First-principles data

Calculations on a Zn atom (bonded to 3 O; to 4 O without the defect; 2.23 Å from the defect) at interstitial H (charge -1; as a hydroxyl; nearest metals Zn at 2.2 Å, In at 2.4 Å, In at 2.6 Å, In at 2.7 Å and Ga at 3.0 Å) in amorphous oxide with a metal composition of In:Ga:Zn = 3:1:2 with HSE06 on r2SCAN geometries (remark: such values missed their lab check; a learned potential made the glass; metals trap two of the electrons, and in HSE06 such forms are almost never as stable as charge +1) yield a quadrupole coupling C_Q of ⁶⁷Zn of 21.7 MHz.